| crystal | space group | system | theory | result |
|---|---|---|---|---|
| bismuth telluroiodide (BiTeI) | R-3m, rhombohedral | temperature: 600, bands: hse06, carriers: electrons, doping: 19 | perturbation theory (r2SCAN) | high-frequency dielectric constant used as input to AMSET 9.8 |
| C14 Laves phase ScTc2 | P63/mmc, hexagonal | - | DFT (PBEsol) | resistivity ρ at 300 K 73.9 μΩ cm |
| PtSeSn | Pca21, orthorhombic | gap: HSE06, wavelength: 589, thickness: 500 | r2SCAN+rVV10 with independent particles and HSE06's gap, at long wavelengths | zero-frequency IPA refractive index n(0) 4.34; zero-frequency birefringence at the independent-particle level 0.057 |
| Ag2HgZn2 | I4/mmm, tetragonal | - | r2SCAN+rVV10 | Drude plasma frequency for E ∥ a 8.71 eV; plasma frequency along the b axis 8.71 eV; plasma energy along the c direction 8.10 eV; maximum directional plasma frequency ωp,max 8.71 eV |